Relaxed structures from a DFT study of As on Al's site at the As core of the 30° Shockley partial in AlAs (F-43m)

They can include metastable forms and reference structures, such as a clean host or a free molecule. Learned potentials proposed many of the starting structures, and made any amorphous part.

The defect in the dipole's cell (Al287As289, charge +2), relaxed in r2SCAN:
576
Lattice="21.4726 -19.6914 0.9582 20.3661 19.6914 -0.876 0 0 16.0645" pbc="T T T"
As 12.516 9.413 -0.374
Al 14.85 10.227 -0.258
Al 28.769 10.25 -0.308
As 17.223 6.146 -0.205
As 24.187 6.137 -0.164
Al 19.545 6.957 -0.168
Al 26.49 6.965 -0.211
As 19.519 9.416 -0.184
As 26.466 9.417 -0.223
Al 21.839 10.233 -0.174
As 14.875 12.697 -0.238
Al 17.21 13.507 -0.158
Al 24.161 13.514 -0.163
As 21.946 2.857 -0.084
Al 24.247 3.682 -0.098
As 21.845 12.694 -0.139
As 17.271 15.971 -0.075
As 24.194 15.979 -0.079
Al 22.075 0.402 0.037
Al 19.607 16.805 -0.042
Al 13.022 -2.913 0.235
Al 26.893 -2.88 0.25
As 29.338 -6.971 0.393
Al 10.752 -6.302 0.444
As 10.788 -3.897 0.414
As 31.689 -3.624 0.406
Al 31.666 -6.118 0.489
As 8.405 -6.999 0.604
Al 6.144 -2.9 0.758
Al 34.042 -2.83 0.816
As 6.247 -0.391 0.942
Al 3.957 0.456 1.04
As 41.248 -0.421 1.058
Al 38.951 0.417 1.106
As 34.175 -0.37 1.168
As 4.224 2.897 1.22
Al 6.582 3.657 1.253
As 9.61 -0.594 1.43
As 6.659 6.12 1.382
Al 34.539 3.769 1.473
As 34.586 6.21 1.507
Al 9.004 6.913 1.549
As 32.232 3.029 1.649
Al 11.345 10.245 1.613
As 11.446 2.798 1.657
As 13.707 6.131 1.706
Al 29.944 7.032 1.677
As 29.939 9.471 1.683
Al 13.765 3.671 1.778
As 20.711 6.138 1.849
As 27.659 6.156 1.788
Al 16.038 6.951 1.788
Al 23.025 6.957 1.844
As 16.021 9.412 1.762
As 22.998 9.415 1.831
Al 18.35 10.227 1.82
Al 25.311 10.237 1.794
As 25.311 12.695 1.828
As 18.463 2.864 1.892
As 25.415 2.86 1.915
Al 20.777 3.681 1.913
Al 27.705 3.701 1.865
As 18.364 12.689 1.852
Al 20.687 13.509 1.876
As 30.073 -0.438 1.982
Al 11.778 0.362 1.959
Al 25.543 0.405 2.048
As 20.734 15.97 1.96
Al 23.054 16.805 1.952
As 16.314 -0.411 2.082
As 23.25 -0.425 2.056
Al 18.617 0.412 2.051
As 18.751 -16.816 2.196
Al 21.071 -15.983 2.165
As 21.14 -13.525 2.243
Al 21.14 -6.148 2.247
As 21.08 -3.692 2.176
Al 16.44 -2.867 2.191
Al 23.393 -2.88 2.191
Al 16.531 -12.678 2.302
Al 23.464 -12.705 2.254
As 16.533 -10.228 2.322
As 23.489 -10.247 2.281
Al 18.848 -9.415 2.279
Al 25.819 -9.445 2.33
As 18.824 -6.961 2.257
As 25.81 -6.982 2.3
Al 14.184 -6.152 2.331
As 14.139 -3.695 2.275
As 28.092 -3.704 2.288
Al 9.586 -2.929 2.31
Al 30.407 -2.853 2.335
Al 32.2 0.677 2.305
Al 28.135 -6.167 2.376
As 30.496 -10.297 2.472
Al 11.895 -9.433 2.459
As 11.883 -6.989 2.482
As 32.839 -6.962 2.524
Al 7.252 -6.169 2.629
Al 35.18 -6.17 2.719
As 7.288 -3.708 2.72
As 35.238 -3.702 2.798
Al 37.592 -2.89 2.898
As 2.811 -0.421 3.005
As 7.622 0.266 2.979
Al 0.526 0.424 3.025
As 37.802 -0.432 3.092
Al 35.511 0.387 3.163
As 7.761 2.806 3.281
As 35.663 2.861 3.426
Al 33.433 7.014 3.534
Al 10.193 3.542 3.606
As 10.164 6.036 3.588
As 12.506 9.395 3.643
Al 31.135 3.841 3.692
As 31.105 6.268 3.671
Al 12.502 6.913 3.691
Al 28.778 10.263 3.707
As 14.945 2.855 3.825
As 17.211 6.132 3.812
Al 19.536 6.949 3.849
Al 26.497 6.972 3.799
As 19.513 9.409 3.831
As 26.473 9.426 3.791
Al 14.842 10.217 3.759
Al 21.833 10.228 3.841
As 14.866 12.686 3.778
As 21.952 2.859 3.931
As 28.89 2.865 3.851
Al 17.276 3.674 3.881
Al 24.253 3.685 3.915
As 24.192 6.141 3.852
As 21.84 12.689 3.875
Al 17.2 13.5 3.861
Al 24.157 13.511 3.851
As 17.255 15.964 3.948
As 24.194 15.973 3.935
Al 15.071 0.406 4.048
Al 28.992 0.393 4.026
Al 19.586 16.801 3.98
As 12.727 -0.426 4.131
As 19.803 -0.418 4.055
As 26.7 -0.426 4.079
Al 22.099 0.405 4.054
As 22.209 -16.808 4.169
Al 17.602 -15.983 4.217
Al 24.536 -15.969 4.191
As 17.611 -3.693 4.196
As 24.577 -3.703 4.219
Al 19.916 -2.873 4.175
As 17.671 -13.524 4.291
As 24.62 -13.515 4.268
Al 19.987 -12.7 4.258
Al 26.961 -12.726 4.334
As 26.997 -10.258 4.349
As 20.003 -10.241 4.284
Al 15.38 -9.417 4.34
Al 22.324 -9.426 4.285
As 15.358 -6.967 4.322
As 22.308 -6.968 4.263
Al 24.632 -6.162 4.293
Al 17.667 -6.147 4.266
Al 12.956 -2.875 4.27
Al 26.892 -2.878 4.262
As 13.073 -10.242 4.431
As 29.344 -6.963 4.404
As 10.634 -3.622 4.443
As 31.703 -3.6 4.396
Al 29.331 -9.445 4.454
Al 10.687 -6.115 4.465
Al 31.67 -6.099 4.495
As 8.4 -6.979 4.617
Al 6.137 -2.875 4.767
Al 34.082 -2.867 4.808
Al 32.287 0.676 4.904
As 6.185 -0.413 5.019
Al 3.92 0.44 5.044
As 41.208 -0.425 5.095
Al 38.927 0.418 5.135
As 34.424 -0.448 5.204
As 4.211 2.884 5.239
Al 6.571 3.644 5.317
As 6.653 6.115 5.383
Al 34.575 3.775 5.454
As 34.601 6.214 5.516
Al 8.997 6.909 5.563
Al 11.341 10.245 5.625
As 11.391 2.778 5.705
As 32.291 3.006 5.664
As 13.69 6.111 5.727
Al 29.945 7.032 5.691
As 29.939 9.47 5.701
Al 13.74 3.645 5.803
Al 27.711 3.699 5.837
As 27.661 6.155 5.799
Al 16.026 6.938 5.804
As 16.014 9.402 5.778
As 22.991 9.407 5.845
Al 18.344 10.219 5.836
Al 25.303 10.223 5.809
As 25.292 12.675 5.845
As 18.464 2.861 5.904
As 25.42 2.86 5.927
Al 20.778 3.678 5.925
As 20.708 6.134 5.863
Al 23.022 6.951 5.857
As 18.358 12.682 5.868
Al 20.682 13.504 5.891
As 16.324 -0.421 6.027
As 30.305 -0.36 6.03
Al 18.622 0.408 6.031
As 20.725 15.966 5.974
Al 23.041 16.805 5.96
As 23.257 -0.424 6.084
Al 25.551 0.406 6.068
As 18.742 -16.814 6.209
Al 21.06 -15.976 6.185
As 21.085 -3.691 6.197
Al 16.441 -2.875 6.189
Al 23.398 -2.879 6.208
Al 11.641 0.373 6.229
As 21.138 -13.519 6.26
Al 16.543 -12.674 6.312
Al 23.461 -12.695 6.276
As 16.539 -10.225 6.34
As 23.492 -10.237 6.298
Al 18.853 -9.414 6.296
Al 25.824 -9.434 6.345
As 18.828 -6.96 6.277
As 25.823 -6.969 6.315
Al 14.189 -6.165 6.329
Al 21.144 -6.147 6.265
As 14.144 -3.712 6.253
As 28.126 -3.678 6.293
Al 30.446 -2.809 6.329
Al 11.894 -9.438 6.433
As 11.883 -6.994 6.417
Al 28.151 -6.148 6.385
As 30.493 -10.3 6.483
As 32.834 -6.961 6.533
Al 7.235 -6.21 6.649
Al 9.534 -3.003 6.596
Al 35.18 -6.185 6.741
As 7.23 -3.766 6.738
As 35.236 -3.718 6.824
Al 37.587 -2.894 6.925
As 2.768 -0.421 7.014
Al 0.497 0.426 7.046
Al 7.318 0.436 7.04
As 9.513 -0.601 7.241
As 37.807 -0.433 7.151
Al 35.547 0.449 7.185
As 7.767 2.851 7.332
As 35.683 2.897 7.438
Al 33.436 7.024 7.534
Al 10.161 3.599 7.638
As 10.169 6.077 7.609
Al 31.114 3.796 7.652
As 31.12 6.231 7.677
Al 12.505 6.931 7.709
As 12.51 9.409 7.657
Al 28.769 10.239 7.726
As 14.967 2.855 7.836
As 17.215 6.14 7.826
Al 26.491 6.96 7.81
As 19.511 9.409 7.847
As 26.465 9.411 7.807
Al 14.847 10.219 7.778
As 14.871 12.687 7.8
As 21.947 2.856 7.945
As 28.865 2.895 7.861
Al 17.286 3.685 7.891
Al 24.25 3.681 7.923
As 24.186 6.135 7.867
Al 19.538 6.952 7.863
Al 21.831 10.225 7.856
As 21.832 12.683 7.891
Al 17.205 13.5 7.88
Al 24.146 13.5 7.866
As 24.165 15.958 7.946
Al 15.236 0.411 8.043
Al 29.048 0.451 7.978
As 17.262 15.964 7.969
Al 19.596 16.801 8.003
As 12.989 -0.47 8.108
As 19.774 -0.416 8.068
As 26.765 -0.419 8.079
Al 22.08 0.402 8.068
As 22.2 -16.806 8.187
Al 17.628 -15.971 8.238
Al 24.531 -15.972 8.211
As 17.6 -3.69 8.209
As 24.594 -3.693 8.232
Al 19.908 -2.87 8.188
As 17.678 -13.515 8.308
As 24.618 -13.517 8.284
Al 19.994 -12.693 8.278
Al 26.961 -12.731 8.349
As 20.01 -10.236 8.301
Al 22.33 -9.42 8.304
As 15.347 -6.965 8.338
As 22.318 -6.962 8.279
Al 24.641 -6.155 8.307
Al 17.66 -6.145 8.28
Al 13.019 -2.93 8.28
Al 26.915 -2.876 8.266
As 26.995 -10.261 8.364
As 13.056 -10.223 8.438
Al 15.373 -9.417 8.353
As 29.34 -6.966 8.418
As 31.687 -3.616 8.41
Al 29.329 -9.449 8.469
Al 10.746 -6.307 8.475
Al 31.667 -6.116 8.511
As 10.778 -3.897 8.46
As 8.404 -7.012 8.631
Al 6.1 -2.905 8.764
Al 34.049 -2.904 8.817
As 6.126 -0.438 8.963
Al 3.888 0.446 9.038
As 34.322 -0.432 9.145
As 41.225 -0.427 9.142
Al 38.945 0.421 9.174
As 4.224 2.889 9.253
Al 6.59 3.682 9.33
As 6.651 6.142 9.416
Al 34.603 3.786 9.467
As 34.593 6.218 9.526
Al 32.255 0.669 9.561
Al 8.999 6.924 9.588
Al 11.345 10.248 9.644
As 11.443 2.814 9.687
As 32.276 3.045 9.679
As 13.708 6.134 9.738
Al 29.951 7.011 9.701
As 29.942 9.451 9.718
As 9.592 -0.619 9.782
Al 13.768 3.675 9.809
As 27.659 6.158 9.816
Al 16.039 6.951 9.822
As 16.022 9.413 9.798
Al 25.304 10.225 9.823
As 18.463 2.862 9.92
As 25.413 2.859 9.94
Al 20.776 3.68 9.939
Al 27.694 3.709 9.861
As 20.707 6.136 9.878
Al 23.02 6.954 9.872
As 22.992 9.409 9.861
Al 18.35 10.225 9.854
As 18.364 12.687 9.888
As 25.3 12.679 9.855
Al 20.688 13.507 9.91
Al 11.792 0.395 10.038
As 20.738 15.968 9.997
Al 23.058 16.805 9.983
As 16.327 -0.419 10.095
As 23.275 -0.423 10.082
As 30.192 -0.412 10.085
Al 18.623 0.41 10.07
Al 25.573 0.407 10.064
As 18.749 -16.81 10.236
Al 21.068 -15.975 10.21
As 21.089 -3.69 10.206
Al 16.45 -2.875 10.218
Al 23.404 -2.878 10.219
As 21.14 -13.518 10.281
Al 16.544 -12.675 10.328
Al 23.465 -12.698 10.297
As 23.493 -10.239 10.317
Al 18.852 -9.414 10.31
As 18.829 -6.96 10.288
As 25.82 -6.971 10.332
Al 21.145 -6.146 10.278
As 14.155 -3.717 10.301
As 28.116 -3.686 10.316
As 16.537 -10.227 10.352
Al 25.823 -9.436 10.362
Al 14.192 -6.172 10.358
Al 28.148 -6.159 10.404
Al 9.568 -3.027 10.392
Al 30.449 -2.878 10.371
As 30.494 -10.287 10.503
Al 11.9 -9.458 10.479
As 11.893 -7.019 10.495
As 32.836 -6.958 10.553
Al 7.243 -6.204 10.653
As 7.258 -3.756 10.717
Al 35.179 -6.177 10.757
As 35.226 -3.702 10.84
Al 7.502 0.402 10.823
Al 37.584 -2.895 10.939
As 2.821 -0.423 11.052
Al 0.537 0.424 11.085
As 37.754 -0.427 11.155
Al 35.492 0.467 11.197
As 7.826 2.818 11.313
As 35.668 2.908 11.465
Al 10.201 3.588 11.636
As 10.185 6.072 11.62
Al 33.442 7.001 11.562
Al 31.083 3.8 11.713
As 31.117 6.227 11.699
Al 12.515 6.934 11.725
As 12.515 9.412 11.674
Al 28.776 10.253 11.737
As 17.217 6.136 11.843
Al 26.491 6.972 11.828
As 26.469 9.423 11.822
Al 14.849 10.229 11.795
As 14.869 12.701 11.819
As 14.957 2.857 11.853
As 28.841 2.894 11.885
Al 17.284 3.678 11.911
Al 24.246 3.687 11.939
As 24.188 6.141 11.88
Al 19.54 6.952 11.88
As 19.517 9.411 11.864
Al 21.837 10.229 11.873
As 21.849 12.691 11.907
Al 17.206 13.507 11.896
Al 24.166 13.512 11.88
As 21.948 2.859 11.958
As 17.26 15.973 11.985
As 24.22 15.976 11.958
Al 19.598 16.803 12.017
As 12.81 -0.443 12.134
As 19.808 -0.419 12.075
As 26.728 -0.428 12.105
Al 15.126 0.408 12.069
Al 22.1 0.405 12.071
Al 28.993 0.458 12.066
As 22.215 -16.808 12.207
Al 24.55 -15.98 12.226
As 17.617 -3.697 12.225
Al 19.921 -2.873 12.203
Al 17.626 -15.969 12.259
As 17.67 -13.513 12.329
As 24.623 -13.522 12.305
Al 19.99 -12.693 12.296
As 20.004 -10.236 12.319
Al 22.326 -9.421 12.321
As 22.311 -6.962 12.297
Al 17.668 -6.151 12.297
Al 24.636 -6.159 12.326
As 24.585 -3.697 12.251
Al 12.979 -2.898 12.292
Al 26.906 -2.885 12.294
Al 26.96 -12.717 12.373
As 26.994 -10.252 12.385
Al 15.379 -9.427 12.372
As 15.36 -6.977 12.355
As 29.337 -6.964 12.44
As 31.685 -3.626 12.449
As 13.071 -10.257 12.461
Al 29.328 -9.444 12.489
Al 10.707 -6.18 12.487
Al 31.667 -6.125 12.535
As 10.678 -3.709 12.46
As 8.399 -6.99 12.648
Al 6.175 -2.894 12.772
Al 34.045 -2.896 12.847
As 6.413 -0.43 12.904
Al 4.089 0.419 13.009
As 41.209 -0.423 13.15
As 34.29 -0.42 13.174
Al 38.913 0.422 13.191
As 4.267 2.874 13.257
Al 6.625 3.662 13.318
As 6.667 6.128 13.418
Al 34.592 3.785 13.514
As 34.588 6.218 13.562
Al 9.009 6.922 13.596
Al 32.239 0.672 13.713
As 11.424 2.799 13.719
As 32.264 3.051 13.718
Al 29.943 7.022 13.722
As 29.939 9.461 13.729
Al 11.348 10.249 13.661
Al 13.759 3.662 13.832
As 13.706 6.126 13.757
As 27.652 6.164 13.832
Al 16.038 6.949 13.837
As 16.024 9.413 13.811
Al 25.305 10.225 13.842
As 18.47 2.864 13.936
Al 27.677 3.716 13.896
As 20.712 6.137 13.895
Al 23.024 6.954 13.89
As 22.994 9.409 13.878
Al 18.353 10.228 13.868
As 18.372 12.691 13.899
As 25.298 12.679 13.878
Al 20.698 13.513 13.922
As 25.399 2.86 13.955
Al 20.782 3.681 13.957
As 20.757 15.976 14.004
Al 23.083 16.813 13.986
As 16.353 -0.42 14.057
As 23.241 -0.426 14.102
As 30.164 -0.422 14.112
Al 18.642 0.411 14.059
Al 25.529 0.407 14.087
Al 21.068 -15.981 14.222
As 21.081 -3.691 14.229
Al 16.45 -2.875 14.219
Al 23.394 -2.881 14.239
Al 11.737 0.388 14.18
As 18.743 -16.812 14.253
As 21.137 -13.523 14.297
Al 23.462 -12.699 14.31
As 23.49 -10.241 14.332
Al 18.848 -9.414 14.332
As 18.824 -6.959 14.312
Al 21.14 -6.148 14.298
As 14.156 -3.718 14.284
As 28.108 -3.69 14.34
Al 16.538 -12.674 14.353
As 16.532 -10.225 14.378
Al 25.821 -9.438 14.383
As 25.816 -6.973 14.351
Al 14.192 -6.171 14.362
Al 28.144 -6.162 14.427
Al 30.44 -2.884 14.41
As 30.498 -10.289 14.517
Al 11.898 -9.454 14.471
As 11.891 -7.016 14.456
As 32.837 -6.959 14.574
Al 9.572 -3.061 14.565
Al 7.24 -6.205 14.683
Al 35.176 -6.163 14.778
As 7.246 -3.757 14.77
As 35.217 -3.686 14.871
Al 37.577 -2.888 14.957
As 9.652 -0.657 14.999
As 2.916 -0.413 15.015
Al 7.48 0.42 15.007
Al 0.595 0.418 15.059
As 37.723 -0.422 15.172
Al 35.441 0.452 15.285
As 7.81 2.844 15.342
As 35.659 2.899 15.5
As 10.183 6.078 15.636
Al 33.426 7.026 15.593
Al 10.194 3.598 15.665
As 31.105 6.243 15.714
Al 12.514 6.936 15.74
Al 31.075 3.812 15.759
As 14.977 2.863 15.869
As 28.832 2.892 15.895
Al 17.293 3.691 15.925
As 13.032 -0.453 16.11
As 19.77 -0.414 16.107
As 26.684 -0.428 16.104
Al 15.268 0.419 16.071
Al 28.945 0.449 16.073
As 22.227 -16.813 16.212
Al 24.557 -15.984 16.219
As 17.596 -3.686 16.248
Al 19.905 -2.869 16.223
Al 17.612 -15.975 16.278
As 17.669 -13.519 16.346
As 24.629 -13.527 16.31
Al 19.987 -12.698 16.311
As 20.004 -10.241 16.334
Al 22.324 -9.425 16.336
As 22.309 -6.968 16.312
Al 24.631 -6.161 16.344
Al 17.655 -6.142 16.317
As 24.577 -3.701 16.267
Al 26.97 -12.735 16.379
As 26.997 -10.266 16.399
Al 15.368 -9.413 16.393
As 15.342 -6.96 16.378
As 13.051 -10.22 16.485
Al 29.33 -9.451 16.504
